DFT results

* TeAsCl, oxygen replacing chlorine in a sheet, 1 out of 12: HSE06 calculated largest gap near E$_{F}$ 1.995 eV, maximum site-projected spin moment 0.212 Bohr magnetons
* Mg$_{3}$Zn$_{2}$Sn (P4/mmm), neutral zinc-on-tin antisite defect, 54 atoms per supercell: r2SCAN+rVV10 density of states within about 0.4 eV of the Fermi energy 0.320 states/eV per atom